First-principles data

crystal & symmetry & system & theory & result & experiment \\
\hline
bismuth tantalate & No. 36 & - & r2SCAN+D3 & enthalpy of formation -2.4 eV atom⁻¹ & - \\
Ba$_{2}$Sc$_{2}$Ge$_{2}$O & No. 139 & - & r2SCAN+rVV10 & enthalpy of formation -1.6 eV atom⁻¹ & - \\
LiCaMg$_{3}$Ge$_{3}$ & No. 25 & element: Ca & PBEsol, harmonic & lowest non-acoustic phonon frequency at Γ using the PBEsol functional (negative values denote imaginary modes) 69 cm^-1; highest Γ-point phonon frequency without LO-TO splitting (PBEsol) 338 cm^-1; lowest phonon frequency at cell-doubling q-points (PBEsol, negative if imaginary) 49 cm^-1; largest imaginary phonon frequency from PBEsol (shown as negative, 0 if none) 0 cm^-1; upper edge of the PBEsol phonon spectrum 351 cm^-1; ⟨ω$_{ph}$⟩ from PBEsol 188 cm^-1 & - \\
CaCdSi$_{2}$O$_{6}$ & No. 15 & - & r2SCAN & mass per unit volume 4.15 g/cm3; decomposition energy (negative if stable) 23 meV/atom; cohesion energy 5.75 eV atom⁻¹ & - \\
TlPd2S3 & P-3m1 & - & r2SCAN & static ε$_{r}$ 23 & - \\
Na$_{2}$HgO$_{2}$ & No. 139 & - & r2SCAN+rVV10 & mass per unit volume 6.19 g/cm3; decomposition energy (negative if stable) -146 meV/atom; cohesion energy 2.97 eV atom⁻¹ & - \\
AgCdAl8 & R3m & - & r2SCAN & cell volume per atom 17 Å^3/atom & - \\
BaI2 & P4/nmm & - & HSE06 & calculated minimum direct energy gap 4.15 eV; mass per unit volume 4.83 g/cm3; decomposition energy (negative if stable) 62 meV/atom & BaI2 (Pnma): density 5.15 g/cm³ (printed as specific gravity) \\
Li6Mg5In4Cl20 & I4/mmm & - & r2SCAN+rVV10 & mass per unit volume 2.96 g/cm3; decomposition energy (negative if stable) 25 meV/atom; cohesion energy 3.48 eV atom⁻¹ & - \\
Fe$_{3}$V$_{3}$AsTe$_{3}$ & No. 160 & - & r2SCAN & maximum atomic magnetic moment μ$_{max}$ 2.36 μ_B; volume magnetization μ$_{0M}$ 0.00 T; magnitude of the spin polarisation P at the Fermi energy 100 %; min(E$_{non}$-FM) − E$_{FM}$ -181 meV per magnetic atom & - \\
palladium cobaltate & No. 194 & - & r2SCAN & solar-weighted absorptance of a planar surface 56 %; T$_{vis}$ (daylight, 200 nm thick film) 0.0 % & - \\
Hg$_{4}$TaCl$_{6}$ & No. 12 & non-spin-polarized & r2SCAN+rVV10 & cell volume per atom 26 Å^3/atom & - \\